DFT results

We ran r²SCAN with semicore states on an O atom (bonded to 2 In and 1 Ga at 1.92 to 2.12 Å) in InGaZnO4 in the amorphous phase (quenched structure 6, no defects) (remark: such values missed their lab check; a learned potential made the glass) and found that its electric quadrupole coupling constant C_Q of the O-17 nucleus is 5.36 MHz.